First-principles data

Calculations on an In_Cd center (site 2 of 4) in ordered Mg0.2Cd0.8S0.4Se0.6 (Cm) (1 out of 12) with optB86b-vdW (remark: doubtful: it includes the strain energy of another functional's geometry) yield a substitution energy of 0.70 eV. Calculations on AgIn3 (Pm-3m) with r2SCAN yield a lattice constant a of 6.723 Å. As measured, undoped ZrSiO4 (body-centred tetragonal, I41/amd) has a band gap of 6.5 eV (approximate experimental value). With PBEsol, we obtain for a Se_Si center in zircon (ZrSiO4) (1 out of 6) a theoretical widest gap near the Fermi level of 3.063 eV and a theoretical gap between filled and empty levels of 3.063 eV. Measurements on bulk Sb2Se3 (phase not stated) find a smallest direct gap of 1.17 eV (polycrystal, stoichiometric). Calculations on the (0 1 0) Sb2Se3 surface (P2_1/m) (film thickness 8.0 Å) with HSE06 yield a theoretical smallest direct gap of 1.958 eV. Calculations on V5Pd (C2/m) with r²SCAN+D3(BJ) yield a density of states within about 0.2 eV of the Fermi level of 0.849 states/eV per atom. With r²SCAN+D3(BJ), we obtain for an As_Se center in Sb2S2Se (R3m) (1 out of 7) a substitution energy of 0.95 eV. Calculations on Ta2Mo3CrC6 (P3m1) with HISS yield a density of states within about 0.4 eV of the Fermi level of 0.301 states/eV per atom. Calculations on ordered Sn0.125Ge0.75Si0.125 (I-4) with HSE12 yield a median energy of the optical transitions of 3.977 eV. Calculations on ordered TaW1.5Mo0.5N3 (Cm) with r2SCAN yield a density of states within about 0.4 eV of the Fermi level of 0.451 states/eV per atom. With rVV10, we obtain for an atomically thin sheet of SnMoSe4 (Cm) (2 layers thick) a cleavage energy of 0.49 J/m². With PET-MAD-S 1.6 (machine-learned potential), we obtain for a neutral V_Mg center in MgY3Ir2RhZn2 (Amm2) (36-atom supercell, referenced to the pure elements) a formation energy of 1.68 eV. With HSE06, we obtain for Cd2OS (Cm) a lattice constant a of 12.85 Å, a lattice constant b of 3.880 Å, a lattice constant c of 6.634 Å, a density of 5.593 g/cm³, a mean distance to the nearest neighbour of 2.281 Å and a β of the conventional cell of 101.6 °. With r2SCAN, we obtain for Sr3La3ScSe8 (R-3m) a density of states within about 0.4 eV of the Fermi level of 0.387 states/eV per atom. With PET-MAD-S 1.6 (machine-learned potential), we obtain for Ca2Pd3Ga (R-3m) an elastic constant C44 of 24.20 GPa and a Poisson's ratio (Hill average) of 0.312. With HSE06, we obtain for the (1 1 0) Ti2MoAl surface (P4/mmm) (film thickness 6.8 Å) (remark: doubtful: it includes the strain energy of another functional's geometry) a surface energy of 2.37 J/m². Calculations on Fe5O8 (C2/m) with PBEsol yield a formation energy of -1.26 eV per atom. With LDA, we obtain for the (110) surface of Rh2In5 (C2/m) (11.1 Å film) a work function of 4.28 eV. Calculations on a Pb_Ge center (site 3 of 3) in wollastonite-type CaGeO3 (1 out of 6) with r2SCAN yield a substitution energy of 3.59 eV. With PBEsol, we obtain for a neutral V_S center (site 2 of 8) in ordered Hg0.375Zn0.625S (Pm) (32-atom supercell, referenced to the pure elements) a formation energy of 1.18 eV. With rigid-ion Morse (force field), we obtain for the (0 1 0) SrFe2ZrO6 surface (Pmn2_1) (film thickness 11.0 Å) (remark: not the ground state) a surface energy of 2.05 J/m². Calculations on the (1 1 0) Au5Cu surface (P4/mmm) (film thickness 6.1 Å) with PET-OMAD-S (machine-learned potential) yield a surface energy of 1.29 J/m². Calculations on the (001) surface of CrAsSe (P213) (12.1 Å film) with r2SCAN yield a largest spin moment on one atom of 3.165 μB. With r2SCAN, we obtain for Co6Mg3Al2Si (Immm) a transverse speed of sound in a polycrystal of 4.384 km/s and an elastic Debye temperature of 634.0 K. Calculations on a neutral Sr_i center in Cs2SrCdCl6 (Fm-3m) (supercell size: 30 atoms) with PBEsol yield a net spin moment of the cell of 0.002 μB and a largest spin moment on one atom of 0.247 μB.